Calculated properties

r2SCAN on HSE06 geometries gives N on O's site next to Nb on Zr's site in monoclinic ZrO2 (P21/c) (charge +1, spin 1/2, on the O site with 3 Zr at a mean 2.09 Å, about C1 symmetry, nucleus: Zr with 6 O at 2.06 to 2.25 Å and 1 N at 2.19 Å, 2.19 Å from the atom with the most spin) (remark: not checked against measurements; this charge is never the stable one) a CQ(⁹¹Zr) of -24.9 MHz.